First-principles data

At the revPBE+D3(BJ) level, the (0001) surface of K3P (tripotassium phosphide) (space group P6_3/mmc, no. 194) (5.1 Å film) shows an ionization potential of 1.93 eV.

At the vdW-DF level, the (110) surface of strontium zinc nitride SrZn2N2 (space group P2/m, no. 10) (10.2 Å film) shows an ionization potential of 2.60 eV.

According to PBE, the (11-20) surface of scandium mercury gallium oxide ScHgGaO4 (space group R3m, no. 160) (6.7 Å film) has an ionization potential of 5.94 eV.

According to PBE+D4, a (110)-oriented ordered Mg0.5Zn0.5O surface (space group P4/mmm, no. 123) (6.4 Å film) has an ionization potential of 4.43 eV.

At the PBEsol level, a (11-20)-oriented ordered W0.5Mo0.5N surface (space group P3m1, no. 156) (5.8 Å film) shows an ionization potential of 4.18 eV.

According to optB86b-vdW, a sheet of 2H-WTe2 (space group P63/mmc) (2 layers) has an ionization potential of 4.82 eV.

At the WC level, a (0001)-oriented corundum-type gallium sesquioxide surface (9.0 Å film) shows an ionization potential of 6.97 eV.

At the HSE06@PBE level, the (11-20) surface of Al2GaP2As (space group P3m1) (3.9 Å film) shows an ionization potential of 6.25 eV.